DFT results

formula & symmetry & case & method & remark & result \\
\hline
pyrochlore lead pyrotantalate & Fd$\bar{3}$m & - & hybrid DFT (HSE06) & - & E$_f$ -2.32 eV atom⁻¹ \\
Ca3 O6 Ta1 & C2/m & ε$_{biax}$ = +3% in the (100) plane & AM05 & - & density of states within about 0.2 eV of the Fermi energy 0.898 states/eV per atom; E$_{strained}$ − E$_{unstrained}$ 14.77 meV per atom; mean in-plane stress σ$_∥$ (positive = tensile) 5.790 GPa \\
2H-niobium diselenide & - & - & optB88-vdW & - & density of states within about 0.2 eV of the Fermi energy 0.993 states/eV per atom \\
Br6 Cd1 Ge2 & C2/m & - & rev-vdW-DF2 & - & hole conductivity effective mass (directional harmonic mean) 1.106 m0; median optical transition energy 4.974 eV \\
HgTe & P63/mmc & at 4 GPa & revTPSS & - & mean magnitude of the group velocity on the Fermi surface 3.755 10⁵ m/s \\
Al7 Ta6 & R$\bar{3}$m & - & DFT (r2SCAN) & - & calculated E$_{gap}$ 0.00 eV \\
Si2 Ti1 W1 & Pmn2$_1$ & ε$_{biax}$ = -3.6% in the (010) plane & PET-MAD-S 1.6 (machine-learned potential) & doubtful: it relaxed to a cell whose proportions differ from the given one's by over 8% & volume 13.8 Å³/atom \\
Ir3 Ni4 & Imm2 & - & DFT (r2SCAN) & - & magnetic moment per atom 0.49 μB per atom \\